According to r2SCAN, the Ca–Ti complex (CaHf–TiHf) in monoclinic HfO<sub>2</sub> (net charge -2 e) has a Bader effective charge of an individual Hf atom at a distance of 3.1 Å from the defect center of 2.64 e, a Bader effective charge of an individual O atom at a distance of 3.1 Å from the defect center of -1.29 e, a ⟨q<sub>Bader</sub>⟩ over 2 O atoms at 3.2 Å from the defect centre of -1.33 e, a Bader effective charge of an individual O atom at a distance of 3.6 Å from the defect center of -1.34 e, a Bader effective charge of an individual O atom at a distance of 3.9 Å from the defect center of -1.35 e and a Bader effective charge of an individual O atom at a distance of 4.1 Å from the defect center of -1.34 e.